the reaction TiCpCl3* + SiH3* → TiCpCl2* + SiH3Cl* on Si-terminated C54-TiSi2(111) was studied in rev-vdW-DF2 (remark: this method missed its lab check; only an estimate, as no saddle converged), where its energy barrier measured from the isolated adsorbed reactants equals 0.46 eV.
Within r²SCAN+rVV10//rev-vdW-DF2, the reaction Ru(PhEt)(chd)* + O* → Ru(chd)* + cyclo[C(CH2CH3)(O)CHCHCHCHCH]* on Ru(0001) precovered with 7.5 O per nm² (1.59 nm² cell, PhEt: ethylbenzene, chd: 1,3-cyclohexadiene) (remark: the same calculation in rev-vdW-DF2 missed its lab check on clean surfaces' barriers; only an estimate, as no saddle converged) is found to have an energy barrier measured from the isolated adsorbed reactants of 2.36 eV.
Within r²SCAN+rVV10//rev-vdW-DF2, the reaction Ti(N(CH3)2)2N* + H* → Ti(N(CH3)2)N* + HN(CH3)2* on N/Ti-terminated TiN(100) (remark: the same calculation in rev-vdW-DF2 missed its lab check; the saddle is only one stage's, and another may be higher; DFT didn't follow the whole path) is found to have an energy barrier measured from the isolated adsorbed reactants of 1.77 eV.
the reaction TiCl4* + AlCl2* → AlCl3* + TiCl3* on Al-terminated Al3Ti(110) was studied in optB88-vdW//rev-vdW-DF2 (remark: the same calculation in rev-vdW-DF2 missed its lab check), where its energy barrier measured from the isolated adsorbed reactants equals 0.38 eV.
Within r²SCAN+rVV10//rev-vdW-DF2, the reaction CH3C(O)CC(CH)O* + O* → CH2C(O)CC(CH)O* + OH* on the Ir(211) surface (remark: the same calculation in rev-vdW-DF2 missed its lab check) is found to have an energy barrier measured from the isolated adsorbed reactants of 1.36 eV.
Within RPBE//rev-vdW-DF2, the surface reaction Co(acac)2(ads) + O(ads) → Co(CH3C(O)CHC(CH2)O)(acac)(ads) + OH(ads) on Co(0001) (acac: acetylacetonate) (remark: the barrier may be too low, as DFT didn't follow the whole path) is found to have an energy barrier measured from the isolated adsorbed reactants of 0.94 eV.
the reaction Mo(NH2)(Cp)* + H* → Mo(NH2)* + CpH* on Mo/N-terminated β-Mo2N(001) was studied in r²SCAN+rVV10//rev-vdW-DF2 (remark: the same calculation in rev-vdW-DF2 missed its lab check; only an estimate, as no saddle converged), where its energy barrier measured from the isolated adsorbed reactants equals 2.33 eV.
the reaction NH3* + Cl* → NH2* + HCl* on the Mo(110) surface was studied in r²SCAN+rVV10//rev-vdW-DF2 (remark: the same calculation in rev-vdW-DF2 missed its lab check; probably too high; only an estimate, as no saddle converged), where its energy barrier measured from the isolated adsorbed reactants equals 1.88 eV.
Within RPBE//rev-vdW-DF2, the reaction CH2CHCHCO* + O* → CHCHCHCO* + OH* on the Rh(111) surface is found to have an energy barrier measured from the isolated adsorbed reactants of 1.71 eV.
Within r²SCAN+rVV10//rev-vdW-DF2, AlH(CH3)2Cl* + Ti(CH3)Cl2* -> Al(CH3)2Cl* + TiH(CH3)Cl2* on γ-TiAl(110) with Al termination (remark: the same calculation in rev-vdW-DF2 missed its lab check; a bond is so stretched that an adsorbate may be little more than its pieces; the energy of spin polarization is rev-vdW-DF2's; the saddle is only one stage's, and another may be higher; the barrier may be far too high, as the path may not begin at the reactant's lowest pose; the path may not begin at the reactant's pose; DFT didn't follow the whole path; the slab's lower magnetic state isn't used) is found to have an energy barrier measured from the isolated adsorbed reactants of 0.34 eV.
the reaction CoH(PF3)4* + H* → Co(PF3)4* + H2* on Al/Co-terminated CoAl(110) was studied in r²SCAN+rVV10//rev-vdW-DF2 (remark: the same calculation in rev-vdW-DF2 missed its lab check; only an estimate, as no saddle converged; the slab's lower magnetic state isn't used), where its energy barrier measured from the isolated adsorbed reactants equals 0.74 eV.
the reaction NiCp(NO)* + H* → Ni(NO)* + CpH* on Al/Ni-terminated NiAl(110) was studied in rev-vdW-DF2 (remark: this method missed its lab check; the saddle is only one stage's, and another may be higher; DFT didn't follow the whole path), where its energy barrier measured from the isolated adsorbed reactants equals 2.03 eV.
the Ta(CH3)3Cl2* + Al(CH3)3* → Al(CH3)3Cl* + Ta(CH3)3Cl* step on the (110) surface of Al3Ta with Al termination was studied in optB88-vdW//rev-vdW-DF2 (remark: the same calculation in rev-vdW-DF2 missed its lab check; an adsorbed state has a lower form, perhaps behind a barrier; DFT didn't follow the whole path), where its energy barrier measured from the isolated adsorbed reactants equals 0.34 eV.
Within RPBE//rev-vdW-DF2, the reaction TaF5* + SiCl3* → TaF4* + SiCl3F* on Si-terminated TaSi2(10-12) (remark: further bonds break past the saddle) is found to have an energy barrier measured from the isolated adsorbed reactants of 1.20 eV.
the surface reaction Ni(acac)2(ads) + O(ads) → Ni(CH3C(O)CHC(CH2)O)(acac)(ads) + OH(ads) on Ni(111) (acac: acetylacetonate) was studied in optB88-vdW//rev-vdW-DF2 (remark: the same calculation in rev-vdW-DF2 missed its lab check; the barrier may be too low, as DFT didn't follow the whole path), where its energy barrier measured from the isolated adsorbed reactants equals 0.79 eV.
Within optB88-vdW//rev-vdW-DF2, the reaction Sc(acac)3* + H* → Sc(acac)2* + Hacac* on Al/Sc-terminated Al3Sc(111) (Hacac: acetylacetone (enol), acac: acetylacetonate) (remark: the same calculation in rev-vdW-DF2 missed its lab check; DFT didn't follow the whole path) is found to have an energy barrier measured from the isolated adsorbed reactants of 2.09 eV.